First-principles data

Ni4PdAuFe2 (P4/mmm, #123)
functional: EAM (force field)
remark: without LO-TO splitting
highest zone-center phonon frequency: 256 cm⁻¹